We ran DFT (PBEsol) on V2CGe (P6_3/mmc, no. 194) (applied [1-100]–[11-20] shear of +3.38%) and found that its bulk resistivity at room temperature is 22.1 micro-ohm cm. In the lab, unstrained V2CGe (P63/mmc) shows a resistivity of 36 μΩ cm (300 K).
We ran DFT (PBEsol) on Sr2Rh3Zn (R-3m) and found that its bulk resistivity at room temperature is 55.1 micro-ohm cm.
We ran DFT (r2SCAN) on Nb4MoN5 (niobium molybdenum nitride) (Amm2, no. 38) and found that its bulk resistivity at room temperature is 27.0 micro-ohm cm.
We ran DFT (r2SCAN) on Ca2NiAuN (calcium nickel gold nitride) (P4/mmm, no. 123) and found that its bulk resistivity at room temperature is 16.5 micro-ohm cm.
When the Y-Mo-Al compound Y2MoAl3 (R-3m, no. 166) (at the lattice parameters of Sc2MoAl3) is calculated with DFT (r2SCAN), the bulk resistivity at room temperature is 46.1 micro-ohm cm.
We ran DFT (r2SCAN) on the Rh-Ir compound RhIr3 (Cmmm, no. 65) and found that its bulk resistivity at room temperature is 5.7 micro-ohm cm.
When VWGe2Si2 (Cm, no. 8) is calculated with DFT (r2SCAN), the bulk resistivity at room temperature is 18.6 micro-ohm cm.
We ran DFT (r2SCAN) on the Ni-Zn compound NiZn3 (I4/mmm, no. 139) and found that its bulk resistivity at room temperature is 8.9 micro-ohm cm.
When MgScCu4 (F-43m) (on the lattice of MgYCu4) is calculated with DFT (PBEsol), the bulk resistivity at room temperature is 15.6 micro-ohm cm.
When the Li-Ti-Zn-Ga compound LiTiZnGa (Pmmm, no. 47) (at the lattice parameters of MgTiZnGa) is calculated with DFT (PBEsol), the bulk resistivity at room temperature is 26.4 micro-ohm cm.
When the W-Ir-Co compound W2IrCo (Pmmm, no. 47) is calculated with DFT (PBEsol), the bulk resistivity at room temperature is 10.0 micro-ohm cm.
When ordered YW0.5Mo0.5 (P4mm, no. 99) is calculated with DFT (PBEsol), the bulk resistivity at room temperature is 29.7 micro-ohm cm.
When LaAl2C2 (lanthanum aluminum carbide) (P-3m1, no. 164) is calculated with DFT (PBEsol), the bulk resistivity at room temperature is 17.9 micro-ohm cm.
We ran DFT (r2SCAN) on dimolybdenum nitride (P-31m, no. 162) and found that its bulk resistivity at room temperature is 56.3 micro-ohm cm.
We ran DFT (PBEsol) on the Ru-Ni-Al compound Ru2NiAl3 (Cmmm, no. 65) and found that its bulk resistivity at room temperature is 5.2 micro-ohm cm.
We ran DFT (r2SCAN) on In3P2As (P-3m1) (-0.5% uniaxial strain along [0001]) and found that its bulk resistivity at room temperature is 43.7 micro-ohm cm.